Simulation summary

monoclinic Pt8Ge3Si5 in Pm, no. 6, -1% uniaxial strain along [100] by PBE => mean density of states in a window of roughly ±0.4 eV centred on E_F 0.290 states/eV per atom, elastic strain energy 0.787 meV per atom, stress along the uniaxial loading direction (positive for tension) -1.716 GPa
Bi4S3Se3, free-standing 2D crystal by PBE => ionisation energy 6.14 eV
TiVSi4 in Amm2, -2.4% biaxial strain in the (010) plane by PBE (remark: doubtful: the k-mesh, or the interpolation on it, may be too coarse) => mean density of states in a window of roughly ±0.2 eV centred on E_F 0.520 states/eV per atom
TlSbZr2O6 in Amm2 by PBEsol => mean atomic volume 14.3 Å³/atom